Simulation summary

Bi2Sb2STe2Se3 in Pm; r2SCAN+D4 (remark: doubtful: it includes the strain energy of another functional's geometry); enthalpy of mixing ΔH_mix from the Pm end members Bi2Sb2STe5 and Bi2Sb2SSe5 10.28 meV per atom